NaAgCl6 (space group R-3); HISS; calculated min. direct gap 1.585 eV
sodium magnesium iodide (Na2MgI4) (space group I4/mmm, #139); BLYP; calculated min. direct gap 2.394 eV